r²SCAN run on ZrRhPt in P63/mmc finished: 4d-projected local density of states at the Fermi level per eV per zirconium atom = 0.64, 4d-projected local density of states at the Fermi level per eV per rhodium atom = 0.40, 5d-projected local density of states at the Fermi level per eV per platinum atom = 0.23
r²SCAN run on La2Ir4CuGe3 in P-4m2, #115 finished: 5d-projected local density of states at the Fermi level per eV per lanthanum atom = 0.57, 4f-projected local density of states at the Fermi level per eV per lanthanum atom = 0.090, 5d-projected local density of states at the Fermi level per eV per iridium atom = 0.42, 3d-projected local density of states at the Fermi level per eV per copper atom = 0.17, 4s-projected local density of states at the Fermi level per eV per germanium atom = 0.056, 4p-projected local density of states at the Fermi level per eV per germanium atom = 0.37
r²SCAN run on TaH in Cccm, #66 finished: 5d-projected local density of states at the Fermi level per eV per tantalum atom = 0.38, 1s-projected local density of states at the Fermi level per eV per hydrogen atom = 0.002
r²SCAN run on MnAl5 in P-62m, #189 finished: 3d-projected local density of states at the Fermi level per eV per manganese atom = 1.02, 3p-projected local density of states at the Fermi level per eV per aluminum atom = 0.18
r²SCAN run on BaMg3 in Fm-3m finished: 5d-projected local density of states at the Fermi level per eV per barium atom = 1.32
r²SCAN run on La7Ag in Fm-3m, #225 finished: 5d-projected local density of states at the Fermi level per eV per lanthanum atom = 1.08, 4f-projected local density of states at the Fermi level per eV per lanthanum atom = 0.12, 4d-projected local density of states at the Fermi level per eV per silver atom = 0.10
r²SCAN run on Ca2RhPtSn4 in Amm2, #38 finished: 3d-projected local density of states at the Fermi level per eV per calcium atom = 0.24, 4d-projected local density of states at the Fermi level per eV per rhodium atom = 0.43, 5d-projected local density of states at the Fermi level per eV per platinum atom = 0.20, 5s-projected local density of states at the Fermi level per eV per tin atom = 0.083, 5p-projected local density of states at the Fermi level per eV per tin atom = 0.30
r²SCAN run on ZrRuAu2 in P4/mmm finished: 4d-projected local density of states at the Fermi level per eV per zirconium atom = 0.11, 4d-projected local density of states at the Fermi level per eV per ruthenium atom = 0.087, 5d-projected local density of states at the Fermi level per eV per gold atom = 0.063